Calculated properties

## Mg<sub>3</sub>CdZn<sub>2</sub>Te<sub>6</sub> (P3m1, #156)
PBEsol results
lowest optical phonon at the zone centre (negative if imaginary): 15.95 cm⁻¹

## wurtzite GaN (P6<sub>3</sub>mc, #186)
PBE results
density: 5.909 g/cm³
mean distance to the nearest neighbour: 1.968 Å
lattice constant a: 3.219 Å
lattice constant c: 5.244 Å
mean distance from the N site to its 4 nearest neighbours: 1.970 Å
measured: density = 6.1 g/cm³ (wurtzite, 300 K), a = 3.189, c = 5.185 Å (wurtzite, 298 K)

## FeCoGeSi (P2<sub>1</sub>, #4), +1.5% biaxial strain in the (001) plane
PBEsol results
calculated band gap: 0.00 eV

## TaMoB<sub>4</sub> (Pmmm, #47)
MACE-MPA-0 (machine-learned potential) results
bulk modulus: 271 GPa